First-principles data

Calculations on an O atom (in CHO2; bonded to C; accepting an H bond from O) of reacted HCOOH (split into CHO2 (on Al) and H (on O)) on clean (0001)-oriented α-Al2O3 surface (coverage 0.73 × 10¹⁴ cm⁻²) with HSE06 ΔSCF on r2SCAN+rVV10 geometries (remark: other products may be lower) yield an O 1s binding energy (referenced to the vacuum level of the adsorbate-free surface, calibrated to one measured line) of 536.78 eV and an O 1s relative binding energy (substrate line set to zero) of 1.55 eV.

With PBEsol ΔSCF on r2SCAN+rVV10 geometries, we obtain for an O atom (in C5H7O2; bonded to C, and to Hf of the surface; one of 2 alike) of reacted acetylacetone (enol) (split into C5H7O2 (on Hf) and H (on O)) on bare monoclinic HfO2(-111) (coverage 0.76 per nm²) (remark: its lab check passed, but had no case like this; other products may be lower) an O 1s binding energy (referenced to the vacuum level of the adsorbate-free surface, calibrated to one measured line) of 536.88 eV and an O 1s relative binding energy (substrate line set to zero) of 1.23 eV.

Calculations on a surface O atom (bonded to H and Si, and to Si of the adsorbate; donating an H bond to O; level with the adsorbate-free surface's top heavy atom) beside intact adsorbed SiF2 on α-cristobalite SiO2(101) with 4.9 single silanols per nm² (coverage 0.61 per nm²) with PBEsol ΔSCF on r2SCAN+rVV10 geometries (remark: its lab check passed, but had no case like this; at best metastable, as a reacted form is lower) yield an O 1s binding energy (referenced to the vacuum level of the adsorbate-free surface, calibrated to one measured line) of 539.44 eV and an O 1s relative binding energy (substrate line set to zero) of 1.50 eV.